Simulation summary

When In0.125Al0.875P/In0.25Ga0.75P on GaAs(001) is calculated with HSE06+SOC, the band offset CBM(In0.25Ga0.75P) − CBM(In0.125Al0.875P) is 0.415 eV, the band offset VBM(In0.125Al0.875P) − VBM(In0.25Ga0.75P) is -0.445 eV, the calculated band gap of In0.125Al0.875P is 1.949 eV and the calculated band gap of In0.25Ga0.75P is 1.919 eV.

We ran HSE06+SOC on the In0.6875Ga0.3125As0.5625P0.4375–GaAs heterointerface on a (001) GaAs substrate and found that its band offset CBM(GaAs) − CBM(In0.6875Ga0.3125As0.5625P0.4375) is 0.303 eV, its band offset VBM(In0.6875Ga0.3125As0.5625P0.4375) − VBM(GaAs) is 0.018 eV, its calculated band gap of In0.6875Ga0.3125As0.5625P0.4375 is 0.983 eV and its calculated band gap of GaAs is 1.304 eV.